Computed values

## LiLaEuSe3 [C2/m, No. 12]
r2SCAN+rVV10 results
volume: 26.5 Å³/atom

## K2Pu2SnS6 [C2/m]
r2SCAN+rVV10 results
hole mass (along a): 1.3 m_e
hole mass (along b): 17 m_e

## SrAg3In4 [P4/mmm, No. 123]
r2SCAN meta-GGA results
absorption of a small sphere in water (400 to 700 nm): 15 μm²/μm³
absorption of a small sphere in water (700 to 1350 nm): 3.1 μm²/μm³

## CuCrZrS4 [Cm, No. 8]
r2SCAN meta-GGA results
elastic constant (C44): 44.8 GPa
elastic constant (C55): 17.2 GPa
elastic constant (C66): 17.9 GPa
elastic constant (C15): 5.9 GPa
elastic constant (C25): 4.3 GPa
elastic constant (C35): -9.1 GPa

## Ca2RhAuN [P4/mmm, No. 123]
r2SCAN meta-GGA results
remark: metallic, and in good metals electrons carry most of the heat
electronic thermal conductivity by Wiedemann Franz at 300 K: 100 W/(m K)
bulk over shear modulus: 1.92
longitudinal sound speed: 4.64 km/s
transverse sound speed: 2.57 km/s
mean sound speed: 2.86 km/s
Debye temperature: 320 K
minimum lattice thermal conductivity: 0.77 W/(m K)

## filled skutterudite PrOs4As12
r2SCAN meta-GGA results
bulk modulus: 145 GPa

## KCo5S8 [C2/m, No. 12]
r2SCAN meta-GGA results
distance to the next valence band: 0.15 eV

## CdSbAt [P21/m]
r2SCAN+rVV10 results
hole density of states mass: 1.2 m_e
effective density of valence states at 300 K: 3.3e+19 per cm³
distance to the next valence band: 0.70 eV

## TiNb2B4 [Immm, No. 71]
r2SCAN meta-GGA results
electrons per atom (filled shells, Ti 3d): 2.8
band centre from the Fermi level (filled shells, Ti 3d): -3.09 eV
electrons per atom (filled shells, Nb 4d): 4.1
band centre from the Fermi level (filled shells, Nb 4d): -3.20 eV
electrons per atom (filled shells, B 2p): 2.5
band centre from the Fermi level (filled shells, B 2p): -4.83 eV

## Sr2AuP [P2_1/m, No. 11]
r2SCAN+rVV10 results
electron mass (at 5° from the normal to the ab plane): 0.15 m_e
electron mass (along b): 1.1 m_e
electron mass (at 5° from a): 1.7 m_e

## ZrNiSi2 [Immm, No. 71]
r2SCAN meta-GGA results
reflectance (450 nm): 49 %
reflectance (550 nm): 50 %
reflectance (633 nm): 50 %
reflectance (650 nm): 50 %

## RhPt6Cu [P4/mmm, No. 123]
r2SCAN meta-GGA results
states at the Fermi level: 0.97 per eV per atom